At the HSE06 level, B11 TiAg (uniaxial strain ε = +2.4% along [110]) shows a min. optical phonon freq. at Γ (imag. as negative) of 84.54 cm-1.
At the r²SCAN level, ZrReSn2S8 (C2/m) shows a min. optical phonon freq. at Γ (imag. as negative) of 13.68 cm-1.
According to PBEsol, HfAu (P4/nmm) has a min. optical phonon freq. at Γ (imag. as negative) of 97.40 cm-1.
According to PBEsol, LuMoN3 (Ama2) has a min. optical phonon freq. at Γ (imag. as negative) of 72.39 cm-1, an average high-frequency dielectric constant of 9.039 and an orientationally averaged refractive index in the long-wavelength limit of 3.006.
At the MACE-MPA-0 (machine-learned potential) level, TiCu (Pmma, no. 51) shows a min. optical phonon freq. at Γ (imag. as negative) of 86.09 cm-1.
At the PBEsol level, AgAlSe$_2$ (silver aluminum diselenide) (P3m1, no. 156) (uniaxial strain ε = -0.75% along [1-100]) shows a min. optical phonon freq. at Γ (imag. as negative) of 51.89 cm-1.
According to HSE06, LiYSSe (R3m, no. 160) has a min. optical phonon freq. at Γ (imag. as negative) of 129.5 cm-1.
According to PBEsol, Mg$_3$Zn$_2$O$_5$ (C2/m, no. 12) (+1.5% equibiaxial strain in (010), other strain components zero) has a min. optical phonon freq. at Γ (imag. as negative) of 126.5 cm-1.
At the HSE06 level, SrLaRh$_2$N$_2$ (P-4m2, no. 115) shows a min. optical phonon freq. at Γ (imag. as negative) of 85.60 cm-1.
According to PBEsol, BaSrCa$_2$Si$_2$ (Pmn2$_1$, no. 31) has a min. optical phonon freq. at Γ (imag. as negative) of 57.86 cm-1.
According to PBEsol, Cu3Au-type VIr$_3$ (uniaxial strain ε = +1.5% along [001]) has a min. optical phonon freq. at Γ (imag. as negative) of 114.0 cm-1.
At the r²SCAN+rVV10 level, PtTeCl$_2$ (P2$_1$/m, no. 11) shows a min. optical phonon freq. at Γ (imag. as negative) of 43.15 cm-1.
According to r²SCAN+D3(BJ)-ATM, RbHS (P21/m) (+1.5% biaxial strain in the (010) plane) has a min. optical phonon freq. at Γ (imag. as negative) of 35.61 cm-1, an average high-frequency dielectric constant of 2.660 and an orientationally averaged refractive index in the long-wavelength limit of 1.631.
At the MACE-MPA-0 (machine-learned potential) level, CsKPdC2 (P3m1) (on the lattice of RbKPdC2) shows a min. optical phonon freq. at Γ (imag. as negative) of 39.94 cm-1.
At the HSE06 level, Rh$_3$PtAl$_4$ (Pmmm, no. 47) (external pressure of 1.5 GPa) shows a min. optical phonon freq. at Γ (imag. as negative) of 98.55 cm-1.
At the HSE06 level, ZrTa$_2$N (P4/nmm, no. 129) shows a min. optical phonon freq. at Γ (imag. as negative) of 76.88 cm-1.